Simulation summary

compound & case & functional & remark & oxygen-17 quadrupolar coupling C_Q [MHz] \\
\hline
InGaZnO4 quenched into the amorphous state at 3 K ps⁻¹ & O atom (bonded to 1 In and 2 Ga at 1.79 to 2.25 Å), no defects, quench #3 & LAK on r2SCAN geometries & such values missed their lab check; a learned potential made the glass & 4.56 \\